Q: What does r²SCAN give for the calcium cobalt oxide CaCoO3 (#62)?
A: The maximum local magnetic moment is 0.79 μ_B, the saturation magnetisation μ_0M_s is 0.23 T and the ferromagnetic stabilization energy relative to the lowest competing magnetic order is 1 meV per magnetic atom.

Q: What does r²SCAN give for intermetallic La2Au6Cd (#69) (spin polarization neglected)?
A: The calculated E_gap is 0.00 eV.